First-principles data

- Ba in a 4 nm thick Ga23In13N36 layer: drift-diffusion with HSE06 capture coefficients and radiative matrix elements, and fixed Auger coefficients internal quantum efficiency at 1000 A/cm² 27.0 %